tetragonal Os2Al3 (I4/mmm), r2SCAN-relaxed structure | r2SCAN with spin–orbit coupling + Boltzmann transport with a constant mean free path (remark: the same calculation in r2SCAN missed its lab check; so anisotropic that a polycrystal's value can lie far from the mean) | 295 K ordinary Hall coeff. (low field, B along a, − for electrons, + for holes) 2.40 ×10⁻¹⁰ m³/C | 295 K low-field ordinary Hall coefficient (B along c, electrons negative, holes positive) 5.72 ×10⁻¹⁰ m³/C | ordinary ⟨RH⟩ (295 K, B → 0, orientation average) 3.51 ×10⁻¹⁰ m³/C
cubic Ag (Fm-3m), freestanding 1.16-nm-thick (110)-oriented thin film, 8 monolayers, 300 K, transport along [001] | r2SCAN (remark: not checked against measurements) | ballistic conductance per unit width 11.6 G₀/nm | ballistic conductance per unit area 0.777 ×10¹⁵ S/m² | per-area ballistic conductance ratio (G/A)/(G/A)_bulk 0.908 | conductivity relative to bulk at the same constant relaxation time 0.763
the reaction CO* → C* + O* on Si-terminated C49-TiSi2(021) (axes a < c < b) | harmonic transition-state theory on optB88-vdW//rev-vdW-DF2 (remark: the same calculation in rev-vdW-DF2 missed its lab check on barriers) | log₁₀ of the forward rate constant kf (s⁻¹) at 200 °C 3.9 | log₁₀ of the forward rate constant kf (s⁻¹) at 300 °C 5.3 | log₁₀ of the forward rate constant kf (s⁻¹) at 400 °C 6.3 | log10 kb (s⁻¹ per site, unit coverages) at 300 °C -9.4 | log10 of the reactive sticking coefficient at 300 °C -1.4
aqueous-phase F⁻ attack that cleaves the Si–N bond of the SiN_x model cluster Si(NH2)2F-NHSiH3, associative pathway, 6 additional explicit waters, etchant concentration 1 mol/L | r2SCAN-D4/SMD//B3LYP-D4 (remark: this method missed its lab check; the change with temperature is unreliable; probably overstates the barrier, as another protonated group would leave first; ωB97M-V's Si-N barriers are far below those from measured etch rates) | log₁₀(k_TST/s⁻¹) per bond (80 °C, [etchant] = 1 M) 4.5
hydroxylated monoclinic ZrO2(-111), with 4.5 bridging OH per nm², bis(ethylcyclopentadienyl)ruthenium adsorbed on a full inhibitor layer of acetic acid (bound by AcOH + OH* → C2H3O2* + H2O; 4.5 per nm²), less one molecule per cell,, 1.33 nm² cell, gas at 10 Pa | transition-state theory on optB88-vdW//r2SCAN+rVV10 (remark: not checked against measurements; with estimated vibrations) | log10 of the equilibrium fractional coverage of the molecular (non-dissociated) precursor state at 250 °C, ignoring its reactions -2.7
amorphous Si2N2O network, reaction Si-O + HBr → Si-Br + H-O of one molecule with one Si-O bond, for one representative 1.6 Å Si–O bond, attacked Si coordinated by 3 O and 1 N, leaving O by 2 Si, Si–O–Si angle 145° | PBE0-D3(BJ) on r2SCAN+rVV10 geometries (remark: barely checked against measurements; a learned potential made the glass; other bonds change too; probably about 0.2 eV too low, to judge by coupled cluster on molecules; the attacked bond doesn't fully break) | relative TS energy ΔETS (w.r.t. the gas-phase reactant and guest-free glass) 3.50 eV | activation energy relative to the molecule's lowest-energy state next to the bond 0.97 eV
monoclinic HfO2(-111) hydroxylated to 2.3 bridged and 2.3 terminal OH groups/nm², F atom (in F5Mo; bonded to Mo; one of 2 alike) of the adsorbed product of the step O-H* + MoF6 → O-MoF5* + HF, at a coverage of 0.76/nm² | r2SCAN on r2SCAN+rVV10 geometries (remark: the product may have lower forms) | F Bader charge (ground state) -0.54 e | F Bader charge (core-hole state, incl. hole charge) 0.06 e | core-hole-induced increase in the adsorbate's Bader electron count (overestimates CT) 0.38
amorphous Al2O3 with 7.2 OH per 100 Å² of surface, HfCl4 adsorbed on a full inhibitor layer of butylphosphonic acid (bound by BuPO3H2 + OH* → PC4H10O3* + H2O; 5.4 per nm²), cell footprint 1.11 nm² | transition-state theory on ωB97M-V//r2SCAN+rVV10 (remark: not checked against measurements; one patch of a glass that a learned potential made; the reference layer relaxed to a lower form; the slab has a lower form; with estimated vibrations) | decadic logarithm of the molecular desorption rate constant in s⁻¹ at 150 °C 12.2
CH-precovered Ir(111) (7.8 CH per nm²) with adsorbed OH, 1.03 nm² of surface per periodic cell | RPBE//rev-vdW-DF2 (remark: the same calculation in rev-vdW-DF2 missed its lab check on clean surfaces) | formation energy relative to H2O(g) and H2(g) 0.66 eV | change in adsorbate binding energy from the clean surface (positive = weakened, negative = strengthened) -0.01 eV
gas-phase ion-pair formation e⁻ + Ni(EtCp)F → NiF⁻ + EtCp⁺ + e⁻ | ωB97M-V//ωB97X-D3(BJ) (remark: not checked against measurements; a ground state's spin is unsure; an electronic state is unsure) | reaction threshold energy from thermochemistry at 0 K 10.00 eV
interstitial oxygen close to the interface of o-HfO2(100) with amorphous SiO2, 6.2 Å into the amorphous SiO2 from interface 2, bonded to 2 Si at charge 0, bonded to 2 Si at charge -2, Fermi level at the VBM of orthorhombic HfO2, against O2 molecules | HISS (remark: one site in one model; not checked against measurements) | formation energy of the 0 charge state 1.88 eV
the aqueous oxidation of the Si-Si bond of Si(OH)2F-SiH3 (a cluster model of silicon) by H2O2, 3 further explicit waters, etchant at 1 mol/L, multistep oxidation | ωB97M-V/C-PCM//B3LYP-D4 (remark: this method missed its lab check; in ωB97M-V/SMD it lies below a neighboring minimum, so is no barrier from that side) | G_rel of the Si–O bond-forming, H-transfer transition state TS1 (25 °C, zero at separated reactants) 45.5 kJ/mol
the gas-phase abstraction ScCl3 + H → ScCl2 + HCl | transition-state theory with Eckart tunneling on PW6B95-D3(BJ)//ωB97X-D3(BJ) (remark: not checked against measurements; in ωB97M-V at 300 °C it's limited by the products' separation, so only an upper bound; overstated, as the saddle lies below the reactants) | log10 of the high-pressure-limit rate constant (cm³ molecule⁻¹ s⁻¹) at 100 °C -17.3 | log10 of the high-pressure-limit rate constant (cm³ molecule⁻¹ s⁻¹) at 200 °C -15.3 | log10 of the high-pressure-limit rate constant (cm³ molecule⁻¹ s⁻¹) at 300 °C -14.0 | log10 of the high-pressure-limit rate constant (cm³ molecule⁻¹ s⁻¹) at 400 °C -13.1
gas-phase fragmentation of the SeI3⁻ anion to SeI2⁻ and atomic iodine | ωB97M-V//ωB97X-D3(BJ) (remark: not checked against measurements) | energy of dissociation at 0 K 1.54 eV
Ru(0001), with a quarter layer of O in hcp hollows (2×2), surface Ru atom (bonded to O and 9 Ru, and to Ga of the adsorbate; 1.1 Å below the adsorbate-free surface's top heavy atom; one of 2 alike) beside reacted GaCl3 (split into ClGa (on Ru) and 2 × Cl (on Ru)), coverage 0.99 per nm² | RPBE ΔSCF on r2SCAN+rVV10 geometries (remark: its lab check passed, but had no case like this; other products may be lower) | Ru 3d5/2 XPS peak position on a Fermi-referenced binding-energy scale calibrated with one measured line 280.02 eV | Ru 3d5/2 relative binding energy (substrate line set to zero) 0.02 eV
gaseous GaF3, name: gallium trifluoride | B2GP-PLYP-D3(BJ)//ωB97X-D3(BJ) | vertical IE 14.90 eV